Calculated properties

TiIrSi₂, (100)-oriented film, approximately 8 Å thick, indexed in the unit cell of the ordered structure by r2SCAN meta-GGA => D(E) averaged from about 0.2 eV below to about 0.2 eV above E_F 0.514 states/eV per atom
antifluorite magnesium plumbide, (110) slab, slab thickness = 19.6 Å by LDA (VWN) (remark: doubtful) => D(E) averaged from about 0.2 eV below to about 0.2 eV above E_F 0.077 states/eV per atom
TiNiSi2, (100) film, about 8 Å thick (on the ordered crystal's own axes), with Nb for the outermost Ti by r2SCAN meta-GGA => D(E) averaged from about 0.2 eV below to about 0.2 eV above E_F 0.480 states/eV per atom
Hf₂Ti₇ in #38 by GGA-PBE => D(E) averaged from about 0.2 eV below to about 0.2 eV above E_F 0.912 states/eV per atom
CoNi2Si6 in Immm by GGA-PBE => D(E) averaged from about 0.2 eV below to about 0.2 eV above E_F 0.161 states/eV per atom
PdAuAl4 in R-3m, (11-20) surface, 4.2 Å film by GGA-PBE => D(E) averaged from about 0.2 eV below to about 0.2 eV above E_F 0.626 states/eV per atom
orthorhombic platinum silicide, (100) slab, slab thickness = 11.3 Å by optB88-vdW => D(E) averaged from about 0.2 eV below to about 0.2 eV above E_F 0.293 states/eV per atom
YNiAl in #189, (101̄0) slab, slab thickness = 6.0 Å by GGA-PBE => D(E) averaged from about 0.2 eV below to about 0.2 eV above E_F 0.869 states/eV per atom
gold, (001)-oriented film, thickness: approx. 12 Å by LDA (VWN) => D(E) averaged from about 0.2 eV below to about 0.2 eV above E_F 0.295 states/eV per atom
thallium in #194, (0001) slab, slab thickness = 11.1 Å by r2SCAN meta-GGA => D(E) averaged from about 0.2 eV below to about 0.2 eV above E_F 0.427 states/eV per atom
D022 ZrAl3 in I4/mmm, (100) surface, 4.0 Å film by GGA-PBEsol => D(E) averaged from about 0.2 eV below to about 0.2 eV above E_F 1.019 states/eV per atom
WTeSe in #6, freestanding sheet, 2-layer stack by GGA-PBE (remark: doubtful) => D(E) averaged from about 0.2 eV below to about 0.2 eV above E_F 0.143 states/eV per atom
monoclinic cobalt monogermanide in #12, (100) slab, slab thickness = 17.4 Å by GGA-PBE (remark: doubtful: the average over energy may be far from the value at the Fermi level itself, and can even change the other way) => D(E) averaged from about 0.2 eV below to about 0.2 eV above E_F 0.692 states/eV per atom
B20 MnSi in P213, (001) surface, 4.5 Å film by GGA-PBEsol => D(E) averaged from about 0.2 eV below to about 0.2 eV above E_F 0.639 states/eV per atom, spin polarization near the Fermi level -21.34 %, largest on-site spin moment 2.622 μ_B
Ga₂CO in #156, (112̄0) slab, slab thickness = 6.6 Å by GGA-PBEsol (remark: doubtful) => D(E) averaged from about 0.2 eV below to about 0.2 eV above E_F 0.067 states/eV per atom
chromium, (111)-oriented film, ≈11 Å thick, Cr → Fe substitution at the outermost Cr sites by r2SCAN meta-GGA (remark: doubtful) => D(E) averaged from about 0.2 eV below to about 0.2 eV above E_F 0.823 states/eV per atom, spin polarization near the Fermi level -12.77 %, largest on-site spin moment 2.603 μ_B
MnCo in P-6m2 by DFT-LDA => D(E) averaged from about 0.2 eV below to about 0.2 eV above E_F 1.282 states/eV per atom, mean Fermi velocity ⟨v_F⟩ 3.224 10⁵ m/s
hcp copper by LDA (VWN) => D(E) averaged from about 0.2 eV below to about 0.2 eV above E_F 0.334 states/eV per atom, mean Fermi velocity ⟨v_F⟩ 9.557 10⁵ m/s
Ir₃CuCo₂Al₆ in #164, (101̄0) slab, slab thickness = 3.6 Å by GGA-PBE => D(E) averaged from about 0.2 eV below to about 0.2 eV above E_F 0.574 states/eV per atom
rutile vanadium dioxide, (100) slab, slab thickness = 11.3 Å by r2SCAN meta-GGA => D(E) averaged from about 0.2 eV below to about 0.2 eV above E_F 0.616 states/eV per atom
L21 TiRu₂Al, (110) slab, slab thickness = 8.5 Å by DFT-LDA => D(E) averaged from about 0.2 eV below to about 0.2 eV above E_F 0.722 states/eV per atom
Sr2MnO4, (001) film, about 12 Å thick by DFT-LDA (remark: not the ground state; doubtful) => D(E) averaged from about 0.2 eV below to about 0.2 eV above E_F 0.141 states/eV per atom, spin polarization near the Fermi level 92.05 %
Mo2ReS5Se in Cm, sheet, 2 layers by PBE+D3(BJ) => D(E) averaged from about 0.2 eV below to about 0.2 eV above E_F 0.553 states/eV per atom
L12 NbCo₃ in #221, (111) slab, slab thickness = 8.3 Å by vdW-DF-cx => D(E) averaged from about 0.2 eV below to about 0.2 eV above E_F 1.626 states/eV per atom